Q: What does r2SCAN+rVV10 give for Mg5 cluster on H-terminated Si(111) (one H per top Si atom) (lowest-energy flat-lying configuration) (remark: the flat form may be barely stable, or a saddle)?
A: The shortest Mg-Mg internuclear distance in the cluster is 3.00 Å, the shortest interatomic distance to H in the surface is 2.38 Å, the Q_Bader of the cluster is 1.07 e, the net spin magnetization of the cluster by Hirshfeld partitioning is 0.0 Bohr magnetons and the metal–support adhesion energy of the whole cluster, with the free cluster held in its adsorbed shape (positive if bound) is 1.11 eV.